Calculated properties

a-Al2O3 slab with 7.2 surface OH per nm², reaction O-H* + GaCl3 → O-GaCl2* + HCl, lateral cell area 1.11 nm², under 10 Pa of gas by transition-state theory on ωB97M-V//r²SCAN+rVV10 (remark: r2SCAN+rVV10 missed its lab check on sticking probabilities; one patch of a glass that a learned potential made; other bonds change too; the saddle covers only part of the step; the slab has a lower form; with estimated vibrations) → log10 kr (reverse reaction, kr in s⁻¹) at 250 °C 10.3, lg of the reactive collision probability at the surface at 250 °C 0.0
amorphous HfO2 surface with OH at an areal density of 6.7 nm⁻², C atom (bonded to 3 H and S) of intact adsorbed MeSH, coverage = 0.84/nm2 by HSE06 ΔSCF on r²SCAN+rVV10 geometries (remark: not checked against measurements; one small patch, and a learned potential made the glass) → core-level C 1s binding-energy shift (relative to C bonded to 3 H and S in gaseous MeSH) -1.15 eV
rutile tin(IV) oxide (P42/mnm), silicon substituting for tin (Si_Sn) by DD-RSH-CAM → lowest stable defect charge state 0.00 e
a free-standing (001) film of 6 cation layers cut from tetragonal (P42/nmc) ZrO2, indexed on a 3.6 × 3.6 × 5.2 Å cell, with 2 × (O replaced by 2 F) on each face per 26 Å² cell by r²SCAN+rVV10 (remark: not checked against measurements; it may have no barrier to the lower form; only metastable; the k-mesh can miss a band edge) → ionization potential (IP) at the face with the higher vacuum level 8.39 eV, IE (lower-E_vac face) 8.36 eV, electron affinity of the surface with the higher vacuum level 3.94 eV, electron affinity of the surface with the lower vacuum level 3.91 eV, calculated electronic band gap (counting any surface states) 4.45 eV